Computed values

## ordered CdS0.75Te0.25(010) slab (space group Cm), slab thickness = 10.6 Å
HISS+SOC results
E_vac − E_VBM: 6.42 eV

## ordered Ga0.2Al0.8N(110) slab (space group I4/m), slab thickness = 13.7 Å
DFT (r2SCAN) results
calculated bandgap: 2.95 eV

## As2HgK2Na2 (space group R-3m)
DFT (PBEsol) results
lowest zone-center optical phonon frequency (negative if imaginary): 32.57 1/cm

## NaO3Ta (space group R3c)
DFT (PBEsol) results
mean high-frequency relative permittivity: 5.160
directionally averaged long-wavelength refractive index: 2.272
birefringence n_∥ − n_⊥ relative to the optic axis: 0.007